Simulation summary

Crystal  Symmetry  Case  Method  Remark  Result
intermetallic Mg₂La₃Al₇  R3̄m  -  DFT (PBEsol)  -  density of electronic states g(E) within roughly 0.4 eV on either side of the Fermi level 0.449 states/eV per atom
BaBi4O6Br2  I4/mmm  Cl substituting for O (next to 2 Bi), 1 in 12  OFR2  doubtful  density of electronic states g(E) within roughly 0.4 eV on either side of the Fermi level 0.088 states/eV per atom
Ca2Ni4InSb3  C222  La substituting for Ca, 1 in 6  r2SCAN meta-GGA  -  density of electronic states g(E) within roughly 0.4 eV on either side of the Fermi level 0.533 states/eV per atom
NbWSi3C5  P3m1  -  N12  -  density of electronic states g(E) within roughly 0.4 eV on either side of the Fermi level 0.312 states/eV per atom
ordered Hf₀.₃₇₅Zr₀.₆₂₅N  P3m1  Ta at the Zr position (Ta_Zr) (site 2 of 5), Ta doping level: 20%  DFT-LDA  -  density of electronic states g(E) within roughly 0.4 eV on either side of the Fermi level 0.275 states/eV per atom
intermetallic Mg₃La₄  Cmmm  neutral Mg vacancy (V_Mg) (site 2 of 2), supercell of 28 atoms  HSE06 hybrid DFT  -  density of electronic states g(E) within roughly 0.4 eV on either side of the Fermi level 1.145 states/eV per atom
intermetallic MgRh₂Ni  I4̄m2  -  SOGGA  doubtful: the average over energy may be far from the value at the Fermi level itself, and can even change the other way  density of electronic states g(E) within roughly 0.4 eV on either side of the Fermi level 1.099 states/eV per atom
barium tungsten aluminum oxide Ba₂WAlO₆  Fm3̄m  Ga at the Al position (Ga_Al), 1 of 4 replaced  optB88-vdW  -  density of electronic states g(E) within roughly 0.4 eV on either side of the Fermi level 0.476 states/eV per atom
hP12-WB2  P63/mmc  Y substituting for W, 25% Y  HLE17  -  density of electronic states g(E) within roughly 0.4 eV on either side of the Fermi level 0.271 states/eV per atom
Ta8Mo  I4/mmm  neutral C interstitial, 27-atom cell  r²SCAN+SOC  doubtful  density of electronic states g(E) within roughly 0.4 eV on either side of the Fermi level 1.031 states/eV per atom
intermetallic Mo₂CoAl₉  P1  neutral Co-on-Al antisite (Co_Al) (site 1 of 5), supercell of 36 atoms  HISS  -  density of electronic states g(E) within roughly 0.4 eV on either side of the Fermi level 0.204 states/eV per atom; degree of spin polarisation around EF -5.97 %; M_tot per cell 11.3 μB; largest local magnetic moment (spin contribution) 2.043 μB
intermetallic Y₃TaPt₁₂  P4/mmm  -  r²SCAN+SOC  -  density of electronic states g(E) within roughly 0.4 eV on either side of the Fermi level 0.465 states/eV per atom